{"formula": "Ag2InSbSe4", "sg": "Ama2", "xc": "PBEsol", "effective mass of electrons [m_e]": 0.43}
{"formula": "GaO3Sb", "sg": "Pnma, no. 62", "xc": "vdW-DF-cx", "effective mass of electrons [m_e]": 1.16}